{"formula": "amorphous InGaZnO4 of low density (5.24 g/cm³)", "case": "O atom (of those within 4 Å) whose 1s level changes most at an O vacancy (charge +2)", "xc": "LAK ΔSCF on r2SCAN geometries", "remark": "not checked against measurements; a learned potential made the glass; some sites aren't minima in HSE06; most sites include a lasting rearrangement of the glass", "O 1s XPS BE shift variability between sites (1 SD, n = 32) [eV]": 0.57}